Computed values

We ran r2SCAN on CdSnO3 (cadmium tin oxide) (space group P21/m) (ε_[010] = -0.75%, uniaxial) (remark: without LO-TO splitting) and found that its ω_max(Γ) is 681 cm-1. When the Ni-Rh-Al compound NiRhAl2 (space group I-4m2) is calculated with MACE-MPA-0 (machine-learned potential) (remark: without LO-TO splitting), the ω_max(Γ) is 326 cm-1.